DFT results

Compound	Space group	System	Theory	Result
Mg3Ag	Immm	-	DFT (PBE)	formation energy -0.1 eV/atom
GeI2	-	free-standing 2D crystal	DFT (PBEsol)	ionization potential 5.8 eV
titanium tantalum tungsten silicide (Ti2TaWSi4)	Pmm2	-	DFT (PBEsol)	volume 15 Å³/atom
TiNbGe2	Cmmm	(010) surface, 9.4 Å film	MACE-MPA-0 (machine-learned potential)	surface energy 1.0 J/m2